## hydroxylated monoclinic HfO2(-111), with 2.3 terminal OH and 2.3 bridging OH per nm², surface Hf atom (bonded to H and 6 O; 2.1 Å below the adsorbate-free surface's top heavy atom) beside intact adsorbed AlHMe2, coverage 0.76 per nm²
HSE06 ΔSCF on r2SCAN+rVV10 geometries results
remark: its lab check passed, but had no case like this; its calibration, in a metal, may not carry over; a bond of the surface opens; less sure for a transition metal in a compound
EB(Hf 4f7/2) (adsorbate-free surface E_vac = 0, calibrated to one experimental line): 21.31 eV